First-principles data

crystal & space group & method & remark & result \\
\hline
CoSbS3 & No. 62 & r2SCAN+rVV10 & the crystal is unstable & energy given off on taking up O2 4.98 eV per molecule \\
NiV5Se8 & No. 11 & GGA-PBEsol & - & magnetic moment 0.0 μB/atom \\
Sr2MnTeO6 & No. 14 & r²SCAN & - & largest atomic moment 4.09 μB; magnetisation 0.00 T; lead of parallel spins over the best other order -51 meV per magnetic atom \\
K2AuBi & No. 63 & GGA-PBE & - & formation energy -0.4 eV/atom \\